DFT results

Calculations on an adlayer of CH3C on Pt(111) (1.29 nm² cell) with optB88-vdW//rev-vdW-DF2 (remark: a forced packing, past saturation) yield a mean reaction energy per adsorbate for forming the adlayer from CH₄(g) and H₂(g), at 14.8 nm⁻² of 3.87 eV.